Calculated properties

Calculations on Mg2YAg [F-43m, No. 216] with HSE06 yield a mean density of states in a window of roughly ±0.4 eV centred on EF of 0.489 states/eV per atom.

With HSE12, we obtain for the point defect Pb_Sb in a sheet of GeSbTe3 (1-in-8 replacement) a mean density of states in a window of roughly ±0.4 eV centred on EF of 0.406 states/eV per atom.

With r2SCAN, we obtain for the KPtO6I(11-20) surface [P312, No. 149] (thickness t = 10.4 Å) a computed Eg (direct) of 1.165 eV.

With HSE06, we obtain for a two-dimensional (2D) nanosheet of Ge2Bi2S5 [P-3m1, No. 164] (2-layer-thick film) an IP of 6.1 eV.

Calculations on ScInZnN [Cmcm, No. 63] with PBEsol yield a mean density of states in a window of roughly ±0.4 eV centred on EF of 0.303 states/eV per atom.

With HISS, we obtain for the YRh4Ge2(001) surface [P4_2/mnm, No. 136] (thickness t = 7.7 Å) a computed band gap Eg of 0.0 eV.

With PBEsol, we obtain for the neutral point defect Sc_In (site 1 of 2) in YSc3In2N6 [P3m1, No. 156] (supercell of 48 atoms) a computed widest DOS gap near the Fermi level EF of 0.501 eV and a computed HOMO-LUMO energy gap ΔEHL of 0.501 eV.

With optB88-vdW, we obtain for the point defect Sn_Nb (site 2 of 2) in Ti2WNb2C5 [R3m, No. 160] (1-in-8 replacement) (remark: doubtful: the cells may differ in a second way, such as a distortion that only some of them made, so their differences needn't come from the stated change) a mean density of states in a window of roughly ±0.4 eV centred on EF of 0.319 states/eV per atom.